Computed values

With r2SCAN + spin-orbit coupling, we obtain for KRhBr4 (space group C2/c) a spin splitting of the valence band of 0.00 meV, an α (VB spin splitting) of 0.00 eV Å, a conduction-band spin splitting of 0.00 meV and a conduction-band spin-splitting coefficient α of 0.00 eV Å. Calculations on TaS₂BrCl (space group P1̄) with r2SCAN + spin-orbit coupling yield a spin splitting of the valence band of 0.00 meV, an α (VB spin splitting) of 0.00 eV Å, a conduction-band spin splitting of 0.00 meV and a conduction-band spin-splitting coefficient α of 0.00 eV Å. With r2SCAN + spin-orbit coupling, we obtain for CsK2TeF (space group P4/mmm) a spin splitting of the valence band of 0.00 meV, an α (VB spin splitting) of 0.00 eV Å, a conduction-band spin splitting of 0.00 meV and a conduction-band spin-splitting coefficient α of 0.00 eV Å. Calculations on TlInSiF₆ (space group P3m1) with r2SCAN + spin-orbit coupling yield a spin splitting of the valence band of 2 meV and a conduction-band spin splitting of 440 meV. Calculations on Na3AlF6 (space group P21/c) with r2SCAN + spin-orbit coupling yield a spin splitting of the valence band of 0.00 meV, an α (VB spin splitting) of 0.00 eV Å, a conduction-band spin splitting of 0.00 meV and a conduction-band spin-splitting coefficient α of 0.00 eV Å. Calculations on Cs₃TiCl₇ (space group P4/mbm) with r2SCAN + spin-orbit coupling yield a spin splitting of the valence band of 0.00 meV, an α (VB spin splitting) of 0.00 eV Å, a conduction-band spin splitting of 0.00 meV and a conduction-band spin-splitting coefficient α of 0.00 eV Å. With r2SCAN + spin-orbit coupling, we obtain for YScBr₆ (space group C2) a spin splitting of the valence band of 0.00 meV and a conduction-band spin splitting of 0.00 meV. Calculations on ordered Ba₀.₂₅Sr₀.₇₅O (space group Cmmm) with r2SCAN + spin-orbit coupling yield a spin splitting of the valence band of 0.00 meV, an α (VB spin splitting) of 0.00 eV Å, a conduction-band spin splitting of 0.00 meV and a conduction-band spin-splitting coefficient α of 0.00 eV Å. Calculations on Ba₈ZrTi₇O₂₄ (space group I4mm) with r2SCAN + spin-orbit coupling yield a spin splitting of the valence band of 0.00 meV and a conduction-band spin splitting of 0.00 meV. With r2SCAN + spin-orbit coupling, we obtain for Tl₂ZrSeS₂ (space group P2₁/m) a spin splitting of the valence band of 0.00 meV, an α (VB spin splitting) of 0.00 eV Å, a conduction-band spin splitting of 0.00 meV and a conduction-band spin-splitting coefficient α of 0.00 eV Å. With r2SCAN + spin-orbit coupling, we obtain for sodium lithium carbonate (NaLiCO₃) (space group P6̄2m) a spin splitting of the valence band of 0.00 meV and a conduction-band spin splitting of 0.00 meV. With r2SCAN + spin-orbit coupling, we obtain for Cu₂Cd₃P₁₀ (space group R3m) a spin splitting of the valence band of 23 meV, a conduction-band spin splitting of 0.00 meV and a conduction-band spin-splitting coefficient α of 0.06 eV Å. Calculations on C₈H₁₀O₄ (space group P1̄) with r2SCAN + spin-orbit coupling yield a spin splitting of the valence band of 0.00 meV, an α (VB spin splitting) of 0.00 eV Å, a conduction-band spin splitting of 0.00 meV and a conduction-band spin-splitting coefficient α of 0.00 eV Å. With r2SCAN + spin-orbit coupling, we obtain for C₁₂H₂₆O₂ (space group P2₁/c) a spin splitting of the valence band of 0.00 meV, an α (VB spin splitting) of 0.00 eV Å, a conduction-band spin splitting of 0.00 meV and a conduction-band spin-splitting coefficient α of 0.00 eV Å. Calculations on LuYV₂O₈ (space group I4̄m2) with r2SCAN + spin-orbit coupling yield a spin splitting of the valence band of 0.00 meV and a conduction-band spin splitting of 0.00 meV. Calculations on C₅H₃Cl₂HgI₂N (space group C2/c) with r2SCAN + spin-orbit coupling yield a spin splitting of the valence band of 0.00 meV, an α (VB spin splitting) of 0.00 eV Å, a conduction-band spin splitting of 0.00 meV and a conduction-band spin-splitting coefficient α of 0.00 eV Å.